Calculated properties

Co on Zr's site in monoclinic ZrO2 (P21/c) (charge 0, spin 5/2, about C1 symmetry, nucleus: O with 1 Co at 2.06 Å and 3 Zr at 2.13 to 2.24 Å, 2.06 Å from the atom with the most spin) was studied in HSE06, where its principal ¹⁷O hyperfine value (smallest in size) equals -7.24 MHz, its principal ¹⁷O hyperfine value (middle in size) equals -8.39 MHz, its principal ¹⁷O hyperfine value (largest in size) equals -16.6 MHz and its core-polarization part of the isotropic ¹⁷O hyperfine coupling equals 2.26 MHz.
Within HSE06, C on Al's site next to Ca on Al's site in α-Al2O3 (R-3c) (charge -1, spin 1/2, about C1 symmetry, nucleus: O with 1 C at 1.35 Å and 2 Al at 1.89 to 2.08 Å, 1.35 Å from the atom with the most spin) is found to have a principal ¹⁷O hyperfine value (smallest in size) of -25.8 MHz, a principal ¹⁷O hyperfine value (middle in size) of -26.5 MHz, a principal ¹⁷O hyperfine value (largest in size) of -64.3 MHz and a core-polarization part of the isotropic ¹⁷O hyperfine coupling of 7.70 MHz.
Within HSE06, Fe on Ga's site next to Zn on Ga's site in beta-Ga2O3 (C2/m) (charge +2, spin 3, on the Ga site with 4 O at a mean 1.84 Å and the Ga site with 6 O at a mean 2.00 Å, about C1 symmetry, nucleus: O with 3 Ga at 1.86 to 2.02 Å, 6.53 Å from the atom with the most spin) (remark: the ground state is unsure) is found to have a principal ¹⁷O hyperfine value (smallest in size) of -2.15 MHz, a principal ¹⁷O hyperfine value (middle in size) of -2.21 MHz, a principal ¹⁷O hyperfine value (largest in size) of -21.1 MHz and a core-polarization part of the isotropic ¹⁷O hyperfine coupling of 5.36 MHz.
An In$_\text{Hf}$-Li$_\text{i}$ pair in monoclinic HfO$_2$ (charge -1, spin 1/2, about C1 symmetry, nucleus: O with 4 Hf at 2.12 to 2.28 Å, 2.14 Å from the atom with the most spin) was studied in HSE06 (remark: this charge is never the stable one), where its principal ¹⁷O hyperfine value (smallest in size) equals 5.03 MHz, its principal ¹⁷O hyperfine value (middle in size) equals 7.25 MHz, its principal ¹⁷O hyperfine value (largest in size) equals -14.4 MHz and its core-polarization part of the isotropic ¹⁷O hyperfine coupling equals 3.51 MHz.
An Al$_\text{Zr}$-Si$_\text{Hf}$ pair in HfZrO$_4$ (hafnium zirconium oxide) (Pc) (polar orthorhombic phase, Hf and Zr in alternate (001) planes, charge 0, spin 1/2, about C1 symmetry, nucleus: O with 1 Si at 1.79 Å, 1 Zr at 2.50 Å and 1 Hf at 2.74 Å, with the most spin) was studied in HSE06 (remark: a lower, rearranged state exists), where its principal ¹⁷O hyperfine value (smallest in size) equals 64.0 MHz, its principal ¹⁷O hyperfine value (middle in size) equals 64.4 MHz, its principal ¹⁷O hyperfine value (largest in size) equals -279 MHz and its core-polarization part of the isotropic ¹⁷O hyperfine coupling equals 98.3 MHz.
A Ga$_\text{In}$-N$_\text{O}$ pair in bixbyite In$_2$O$_3$ (charge +2, spin 1/2, on the In site with 6 O at a mean 2.19 Å, about C1 symmetry, nucleus: O with 1 Ga at 2.05 Å and 3 In at 2.16 to 2.20 Å, 2.92 Å from the atom with the most spin) was studied in HSE06, where its principal ¹⁷O hyperfine value (smallest in size) equals -4.53 MHz, its principal ¹⁷O hyperfine value (middle in size) equals -4.60 MHz, its principal ¹⁷O hyperfine value (largest in size) equals -14.6 MHz and its core-polarization part of the isotropic ¹⁷O hyperfine coupling equals 2.54 MHz.
A Zr$_\text{Y}$-Zr$_\text{Y}$ pair in cubic Y$_2$O$_3$ (charge -1, spin 1/2, on the Y site with 6 O at a mean 2.28 Å and the Y site with 6 O at a mean 2.28 Å, about C1 symmetry, nucleus: O with 1 Zr at 2.17 Å and 3 Y at 2.26 to 2.31 Å, 2.17 Å from the atom with the most spin) was studied in HSE06, where its principal ¹⁷O hyperfine value (smallest in size) equals -2.86 MHz, its principal ¹⁷O hyperfine value (middle in size) equals -3.02 MHz, its principal ¹⁷O hyperfine value (largest in size) equals -13.7 MHz and its core-polarization part of the isotropic ¹⁷O hyperfine coupling equals 1.86 MHz.
Ga on Ge's site next to a vacancy of O in rutile GeO2 (P42/mnm) (charge 0, spin 1/2, about Cs symmetry, nucleus: O with 3 Ge at 1.85 to 1.94 Å, 3.32 Å from the atom with the most spin, mean of 2 alike) was studied in HSE06 (remark: this charge is never the stable one), where its principal ¹⁷O hyperfine value (smallest in size) equals -14.5 MHz, its principal ¹⁷O hyperfine value (middle in size) equals -14.7 MHz, its principal ¹⁷O hyperfine value (largest in size) equals -23.6 MHz and its core-polarization part of the isotropic ¹⁷O hyperfine coupling equals 1.95 MHz.
Mn on Sn's site in rutile SnO2 (P42/mnm) (charge -1, spin 2, about C2h symmetry, nucleus: O with 2 Sn at 2.00 to 2.01 Å and 1 Mn at 2.12 Å, 2.12 Å from the atom with the most spin, mean of 2 alike) was studied in HSE06, where its principal ¹⁷O hyperfine value (smallest in size) equals -10.7 MHz, its principal ¹⁷O hyperfine value (middle in size) equals -12.3 MHz, its principal ¹⁷O hyperfine value (largest in size) equals -16.3 MHz and its core-polarization part of the isotropic ¹⁷O hyperfine coupling equals 1.22 MHz.
Fe$_\text{Mg}$ in rocksalt MgO (charge 0, spin 2, about C2h symmetry, nucleus: O with 5 Mg at 2.10 to 2.12 Å and 1 Fe at 2.12 Å, 2.12 Å from the atom with the most spin, mean of 2 alike) was studied in HSE06, where its principal ¹⁷O hyperfine value (smallest in size) equals -7.76 MHz, its principal ¹⁷O hyperfine value (middle in size) equals -8.31 MHz, its principal ¹⁷O hyperfine value (largest in size) equals -13.1 MHz and its core-polarization part of the isotropic ¹⁷O hyperfine coupling equals 1.67 MHz.